CsCaBr3 (P63/mmc) was studied in DFT (PBE), where its ⟨ε_∞⟩ equals 2.809, its n_∞ (orientational average) equals 1.676 and its linear birefringence (e-ray index minus o-ray index) equals 0.027.